Simulation summary

Compound; Case; Method; Remark; Isotropic component of the aluminum-27 hyperfine interaction [MHz]; ²⁷Al dipolar hyperfine coupling b (A_∥ = a_iso + 2b) [MHz]
wurtzite AlN; vacancy–Zr defect pair (V_{Al}–Zr_{Al}), charge -1, spin 1/2, about C1 symmetry, nucleus: Al with 4 N at 1.87 to 1.89 Å, 1.87 Å from the atom with the most spin; DFT-HSE06; the isotropic part lacks core polarization; -29.5; 1.33